First-principles data

With rev-vdW-DF2//r²SCAN+rVV10, we obtain for the reaction O-H* + SiH3(nBu) → O-SiH2(nBu)* + H2 (SiH3(nBu) = butylsilane) on amorphous SiO<sub>2</sub> surface with an OH density of 4.1 nm⁻² (1.45 nm² cell) (remark: not checked against measurements; one patch of a glass that a learned potential made; the slab has a lower form) a reaction energy before product desorption, relative to the separated reactants of -1.34 eV, a reaction energy to the fully separated products, referenced to the separated reactants of -1.31 eV and a reaction energy for desorption of the gaseous product of 0.04 eV.
With HSE06, we obtain for interstitial W in 4H-SiC (P63mc) (4H polytype, charge +1, spin 1/2, about C3v symmetry, nucleus: W with 6 C at 2.19 to 2.31 Å and 6 Si at 2.21 to 2.55 Å, part of the defect and with the most spin) a net unpaired spin inside the atomic Voronoi polyhedron of 0.532 electrons, a N<sub>s</sub>↑ − N<sub>s</sub>↓ in the atom's PAW sphere of 0.030 electrons, a p-projected spin magnetization within the atom's PAW sphere of 0.001 electrons and an integrated d spin density inside the atomic PAW sphere of 0.485 electrons.
Calculations on a (001)-oriented SrIrO<sub>3</sub>/P4mm-PbTiO<sub>3</sub>/SrIrO<sub>3</sub> heterostructure with IrO<sub>2</sub>-terminated electrodes under short-circuit boundary conditions (17 cation planes thick, ending in PbO, cubic perovskite SrIrO3 strained to fit the film, abrupt single-domain model) with RPBE on r²SCAN+rVV10 geometries (remark: not checked against measurements; a band edge is near the Fermi level in r2SCAN+rVV10, so carriers may spill into the film) yield a through-thickness electric field in the film (positive along P, negative against it) of -3.1 MV/cm.
With r²SCAN+rVV10, we obtain for H<sub>2</sub>S on Si(110) whose top Si atoms each carry one H (coverage 0.80 per nm², intact) an energy cost of deforming the surface to its adsorbed geometry of 0.00 eV, an adsorbate distortion energy of 0.00 eV, an interaction energy (E<sub>int</sub>) of the distorted fragments, adsorbate and surface of -0.15 eV, a change in nonlocal dispersion energy on adsorption of -0.09 eV, a zero-point energy change upon adsorption (ΔZPE) of 0.03 eV and a maximum harmonic frequency of the adsorbate of 2703 cm^-1.
Calculations on a C atom (in C6H16HfN2; bonded to 2 H, N and C; one of 2 alike) of the adsorbed product of the step O-H* + O-Hf(NEtMe)3* → (O)2Hf(NEtMe)2* + HNEtMe (earlier: Hf(NEtMe)4 binds at O-H and loses NEtMe as HNEtMe) on hydroxylated hexagonal La<sub>2</sub>O<sub>3</sub>(0001) (10.0 OH/nm²) (coverage 0.83 per nm²) with r²SCAN ΔSCF on r²SCAN+rVV10 geometries (remark: not checked against measurements; one of several forms of this termination; the surface is metastable, as it has a lower form; the product may have lower forms) yield an initial-state part of the C 1s shift (relative to C bonded to 2 H, N and C in gaseous Hf(NEtMe)4) of -0.80 eV.
Calculations on TiCl4 adsorbed on hydroxylated monoclinic ZrO2(-111), with 2.3 terminal OH, 2.3 bridging OH and 2.3 H2O per nm² (coverage 0.75 per nm², intact) with r²SCAN+rVV10 (remark: partly dissociated, with a bond stretched by over 18%; a bond of the surface opens) yield an energy cost of deforming the surface to its adsorbed geometry of 3.66 eV, an adsorbate distortion energy of 3.85 eV, an interaction energy (E<sub>int</sub>) of the distorted fragments, adsorbate and surface of -9.92 eV, a change in nonlocal dispersion energy on adsorption of -0.60 eV, a zero-point energy change upon adsorption (ΔZPE) of 0.03 eV and a maximum harmonic frequency of the adsorbate of 533 cm^-1.
With LAK ΔSCF on r²SCAN geometries, we obtain for an O atom (bonded to 1 Al at 1.81 Å and 2 Ti at 1.88 to 1.97 Å; 3.0 Å from the defect's centre; 1.8 Å into the amorphous Al2O3 from the electrode's outer plane) at interstitial O (2.1 Å into the amorphous Al2O3 from the electrode's outer plane) in a stack of a-Al<sub>2</sub>O<sub>3</sub> between two TiN(001) contacts (5.2 extra O/nm²) (remark: atoms' shifts narrowly missed their lab check; one small model of the interface; the stack has a lower, rebuilt form; includes a wider rearrangement of the stack; atoms move off their sites; the shift's zero is unsure by a few tenths of an eV) an O 1s core-level shift (CLS) referenced to the average binding energy 3 to 5.5 Å from the metal in amorphous Al<sub>2</sub>O<sub>3</sub> with the defect absent of -0.54 eV.
Calculations on hexagonal titanium (P6<sub>3</sub>/mmc, No. 194) (in tension along [0001], other stresses relaxed) with r²SCAN (remark: in r2SCAN the structure is unstable, or nearly so, even before it's strained; sensitive to the electronic smearing) yield a true tensile stress at 30% strain of 23.0 GPa, a true tensile stress at 32.5% strain of 23.9 GPa, a true tensile stress at 35% strain of 24.6 GPa, a true tensile stress at 37.5% strain of 25.1 GPa, a true tensile stress at 40% strain of 25.4 GPa and a true tensile stress at 42.5% strain of 25.5 GPa.